Computed values

transition-state theory on optB88-vdW//r2SCAN+rVV10 gives tetrakis(dimethylamido)hafnium adsorbed on a full inhibitor layer of acetylacetone (enol) (bound by Hacac + OH* → C5H7O2* + H2O; 2.0 per nm²) on a-TiO₂ (4.1 OH/nm²) (1.46 nm² cell, gas at 10 Pa) (remark: not checked against measurements; one patch of a glass that a learned potential made; with estimated vibrations) a common logarithm of the fraction of sites occupied by the intact molecule at equilibrium at 250 °C, disregarding reactions of -7.5.

transition-state theory on ωB97M-V//r2SCAN+rVV10 predicts that H2O adsorbed on a full inhibitor layer of methanesulfonic acid (bound by MeSO3H + OH* → CH3SO3* + H2O; 3.4 per nm²) on a-SiO₂ (4.1 OH/nm²) (1.45 nm² cell, gas at 10 Pa) (remark: r2SCAN+rVV10 missed its lab check on layers' densities and losses; one patch of a glass that a learned potential made; the slab has a lower form) has a common logarithm of the fraction of sites occupied by the intact molecule at equilibrium at 250 °C, disregarding reactions of -6.0.

transition-state theory on rev-vdW-DF2//r2SCAN+rVV10 predicts that tetrakis(dimethylamido)hafnium adsorbed on a full inhibitor layer of trichloro(propyl)silane (bound by Si(nPr)Cl3 + H* → SiC3H7Cl2* + HCl; 2.6 per nm²), less one molecule per cell, on a-Si₃N₄ surface bearing 4.3 NH₂ groups and 4.3 NH groups per nm² (1.16 nm² cell, gas at 10 Pa) (remark: not checked against measurements; a better pose may have been missed; one patch of a glass that a learned potential made; the slab has a lower form; with estimated vibrations) has a common logarithm of the fraction of sites occupied by the intact molecule at equilibrium at 250 °C, disregarding reactions of -10.7.

transition-state theory on optB88-vdW//r2SCAN+rVV10 predicts that MoO2Br2 adsorbed on a full inhibitor layer of bis(dimethylamino)dimethylsilane (bound by SiMe2(NMe2)2 → SiC4H12N* + C2H6N*; 1.1 per nm²) on clean (100)-oriented TiN surface (1.78 nm² cell, gas at 10 Pa) (remark: not checked against measurements; with estimated vibrations) has a common logarithm of the fraction of sites occupied by the intact molecule at equilibrium at 400 °C, disregarding reactions of 0.0.

transition-state theory on rev-vdW-DF2//r2SCAN+rVV10 predicts that MoCl5 adsorbed on a full inhibitor layer of benzotriazole (bound by benzotriazole → C6H5N3*; 2.0 per nm²) on clean (110) surface of molybdenum (1.54 nm² cell, gas at 10 Pa) (remark: not checked against measurements; the inhibitors move aside, over an unknown barrier; with estimated vibrations) has a common logarithm of the fraction of sites occupied by the intact molecule at equilibrium at 400 °C, disregarding reactions of 0.0.

transition-state theory on optB88-vdW//r2SCAN+rVV10 gives HfCl4 adsorbed on a full inhibitor layer of ethanol (bound by EtOH + OH* → C2H5O* + H2O; 4.5 per nm²), less one molecule per cell, on m-ZrO₂(1̄11) hydroxylated with 4.5 bridging OH nm⁻² (1.33 nm² cell, gas at 10 Pa) (remark: not checked against measurements; with estimated vibrations) a common logarithm of the fraction of sites occupied by the intact molecule at equilibrium at 250 °C, disregarding reactions of 0.0.

transition-state theory on ωB97M-V//r2SCAN+rVV10 predicts that PCl3 adsorbed on Si(100)-(2×1):H with one H per dimer atom (1.18 nm² cell, gas at 10 Pa) (remark: not checked against measurements) has a common logarithm of the fraction of sites occupied by the intact molecule at equilibrium at 250 °C, disregarding reactions of -8.8.

transition-state theory on HSE06-D3(BJ)//r2SCAN+rVV10 gives Mo(CO)6 adsorbed on a full inhibitor layer of 2,2,6,6-tetramethyl-3,5-heptanedione (enol) (bound by Hthd + OH* → C11H19O2* + H2O; 1.8 per nm²), less one molecule per cell, on a-Al₂O₃ (7.2 OH/nm²) (1.11 nm² cell, gas at 10 Pa) (remark: not checked against measurements; one patch of a glass that a learned potential made; the slab has a lower form; with estimated vibrations) a common logarithm of the fraction of sites occupied by the intact molecule at equilibrium at 250 °C, disregarding reactions of -5.8.

transition-state theory on r2SCAN+rVV10 predicts that HfCl4 adsorbed on clean (0001) surface of ruthenium (1.01 nm² cell, gas at 10 Pa) has a common logarithm of the fraction of sites occupied by the intact molecule at equilibrium at 250 °C, disregarding reactions of 0.0.

transition-state theory on r2SCAN+rVV10 gives tetrakis(dimethylamido)hafnium adsorbed on a full inhibitor layer of acetylacetone (enol) (bound by Hacac → C5H7O2* + ½ H2; 2.7 per nm²), less one molecule per cell, on clean (0001) surface of cobalt (1.47 nm² cell, gas at 10 Pa) (remark: not checked against measurements; with estimated vibrations) a common logarithm of the fraction of sites occupied by the intact molecule at equilibrium at 250 °C, disregarding reactions of -12.2.

transition-state theory on ωB97M-V//r2SCAN+rVV10 gives butanal adsorbed on a-HfO₂ (6.7 OH/nm²) (1.19 nm² cell, gas at 10 Pa) (remark: not checked against measurements; one patch of a glass that a learned potential made) a common logarithm of the fraction of sites occupied by the intact molecule at equilibrium at 250 °C, disregarding reactions of -2.1.

transition-state theory on optB88-vdW//r2SCAN+rVV10 predicts that tricarbonyl(cycloheptatriene)molybdenum adsorbed on a full inhibitor layer of 3-hexyne (bound by hexyne → C6H9* + ½ H2; 3.4 per nm²), less one molecule per cell, on clean (110) surface of tungsten (1.48 nm² cell, gas at 10 Pa) (remark: not checked against measurements; it binds more strongly between the inhibitors; with estimated vibrations) has a common logarithm of the fraction of sites occupied by the intact molecule at equilibrium at 250 °C, disregarding reactions of -7.6.

transition-state theory on r2SCAN+rVV10 gives tricarbonyl(trimethylenemethane)ruthenium adsorbed on a full inhibitor layer of (dimethylamino)trimethylsilane (bound by SiMe3(NMe2) + H* → SiC3H9* + C2H7N; 2.7 per nm²) on a-MoO₃ surface (4.1 OH nm⁻²) representing the native oxide of molybdenum (1.46 nm² cell, gas at 10 Pa) (remark: not checked against measurements; one patch of a glass that a learned potential made; with estimated vibrations) a common logarithm of the fraction of sites occupied by the intact molecule at equilibrium at 250 °C, disregarding reactions of -9.6.

transition-state theory on rev-vdW-DF2//r2SCAN+rVV10 gives (benzene)(1,3-cyclohexadiene)ruthenium adsorbed on a-Ta₂O₅ (4.7 OH/nm²) (1.27 nm² cell, gas at 10 Pa) (remark: not checked against measurements; one patch of a glass that a learned potential made; the slab has a lower form) a common logarithm of the fraction of sites occupied by the intact molecule at equilibrium at 250 °C, disregarding reactions of -4.9.

transition-state theory on r2SCAN+rVV10 gives HfCl4 adsorbed on a full inhibitor layer of ethanol (bound by EtOH + OH* → C2H5O* + H2O; 5.6 per nm²) on Cu₂O(100) with 5.6 bridging OH per 100 Å² (model for the native oxide on copper) (1.43 nm² cell, gas at 10 Pa) (remark: not checked against measurements; with estimated vibrations) a common logarithm of the fraction of sites occupied by the intact molecule at equilibrium at 250 °C, disregarding reactions of -10.0.

transition-state theory on optB88-vdW//r2SCAN+rVV10 gives tetraisopropoxohafnium adsorbed on a full inhibitor layer of aniline (bound by aniline → C6H6N* + ½ H2; 5.4 per nm²) on bare Cu(111) (1.48 nm² cell, gas at 10 Pa) (remark: not checked against measurements; with estimated vibrations) a common logarithm of the fraction of sites occupied by the intact molecule at equilibrium at 250 °C, disregarding reactions of -6.3.

transition-state theory on rev-vdW-DF2//r2SCAN+rVV10 predicts that MoO2Cl2 adsorbed on a full inhibitor layer of butanethiol (bound by BuSH → C4H9S* + ½ H2; 5.4 per nm²) on bare Pt(111) (1.67 nm² cell, gas at 10 Pa) (remark: not checked against measurements; with estimated vibrations) has a common logarithm of the fraction of sites occupied by the intact molecule at equilibrium at 400 °C, disregarding reactions of -9.6.

transition-state theory on r2SCAN+rVV10 predicts that bis(cyclopentadienyl)dimethylhafnium adsorbed on amorphous WO3 with 4.1 OH per nm² (a model of tungsten's native oxide) (1.46 nm² cell, gas at 10 Pa) (remark: not checked against measurements; one patch of a glass that a learned potential made) has a common logarithm of the fraction of sites occupied by the intact molecule at equilibrium at 250 °C, disregarding reactions of -5.7.